DFT results

MgGa2ZrN4 in R3m by r2SCAN+rVV10 -> D$_{calc}$ 5.39 g/cm^3, E$_{coh}$ 5.23 eV per atom
Au$_3$HgLu$_2$ in #99 by PBEsol with the coupling to phonons -> Sommerfeld coefficient 3.67 mJ/(mol K²)
rock-salt PbTe in Fm-3m by r2SCAN, of the electrons alone, at long wavelengths -> RI 4.774, n$_{max}$ − n$_{min}$ 0.000 [measured: refractive index 5.5 (infrared, over 3.5-40 um)]
FLiO$_3$S in #12 by HSE06 -> calculated E$_g$^dir 8.18 eV
Cl$_{10}$NiSc$_6$ in #2 by r2SCAN+rVV10 -> cell volume per atom 23 A^3/atom
Cu3GaBr2Cl4 in P31m by r2SCAN+D4 -> total magnetic moment per atom 0.0 Bohr magnetons per atom
CaF$_6$Zr in #11, spin-unpolarized by r²SCAN -> formation energy per atom -4.1 eV per atom
IrLu$_2$SiTe in #160 by r2SCAN, from the Fermi surface -> average plasma frequency 3.40 eV
BrInTe in #14 by HSE06 -> calculated E$_g$^dir 2.42 eV
F$_6$O$_{12}$P$_4$Sn$_3$ in #87 by a learned potential, harmonic, on a structure that the potential relaxed and DFT didn't -> minimum optical mode frequency at Γ from a machine-learning force field (MLFF, imaginary modes negative) -42 1/cm, ω$_{max}$(Γ) (MLIP, no LO-TO splitting) 1233 1/cm, phonon ω$_{min}$ over cell-doubling q (ML potential, < 0 if imaginary) -35 1/cm, largest imaginary phonon frequency from a machine-learning potential (given as negative, 0 if none) -42 1/cm, maximum phonon frequency (machine-learning potential) 1264 1/cm
LiPt2Cu in Pmm2 by r²SCAN -> D$_{calc}$ 14.04 g/cm^3, E$_{coh}$ 4.61 eV per atom, D(E$_F$) 0.341 per eV per atom
GeMg$_3$ in #225 by r²SCAN -> formation energy per atom 0.0 eV per atom